formula, symmetry, method, net magnetic moment [μB per atom]
F1 La1 Mg1 O4 Si1, C2/c, r²SCAN, 0.00
As4 Bi1 O20 Sb3, P1, r2SCAN+D4, 0.00
Sc2SeSCl2, P2/c, r2SCAN+D4, 0.00
In1 Na1 Se6 Sn1 Te1, C2, r2SCAN+rVV10, 0.00
Ba2 Pd1 Se3, Immm, HSE06, 0.00
LaHf2NbN4, R-3m, PBEsol, 0.00
Al4 Cs2 I1 Sb3 Te2, P-4m2, r2SCAN+rVV10, 0.00
Cs2 Na1 Ta1 Te4, P-1, r2SCAN+rVV10, 0.00
Cd2V2O7 (cadmium pyrovanadate), Fd-3m, r2SCAN+U, 0.00
F1 La8 N1 O8 S2, P2/m, r²SCAN, 0.00
Hf7 Pd35 Te12, I4/mmm, r²SCAN, 0.00
Fe1 O5 Re1, C2/c, r2SCAN+U+rVV10, 0.00